First-principles data

At the HSE06 level, MgTiN2 (Fd-3m) shows a computed energy band gap of 1.00 eV.
At the r2SCAN level, NbGeSb (P4/nmm) shows an atomic volume of 19.1 Å3/atom.
According to HSEsol, Hg26BeS27 (F-43m) has a computed energy band gap of 0.46 eV.
According to r2SCAN+U+rVV10, the (010) surface of triclinic CuWO4 (P-1) (on: cation) has an Ead of CO on a metal(loid) cation of -0.60 eV, an Ead of H2O on a metal(loid) cation of -0.98 eV and a ΔΔE_ads(CO − H2O) at a metal/metalloid ion site of 0.38 eV.
According to r2SCAN, NiBe16Si16As32 (P1) has a K0 of 83 GPa.
At the r2SCAN level, the (010) surface of SrLa8Zr7N16 (P-1) shows a specific surface energy of 1.07 J/m2.
According to r2SCAN, molybdenum trioxide (R3c) has an electron polaron level below the CBM of 0.83 eV and an electron self-trapping energy of 0.08 eV.
At the r2SCAN+rVV10 level, CsZn3I7 (P3m1) shows a K0 of 15 GPa.
At the r2SCAN level, the (12-32) surface of Sc8Ti13C19 (P-3) shows a specific surface energy of 1.62 J/m2.
According to r2SCAN, PrRhGe2 (Cmcm) (remark: 4f moments left out) has a total magnetic moment per atom of 0.00 μB per atom.
According to r2SCAN, Lu7Pt16Cu8Be (I4/mmm) has a ΔEf of -0.86 eV/atom.
According to r2SCAN+U+rVV10, Mn2Ti2F15 (C2) has a K0 of 33 GPa.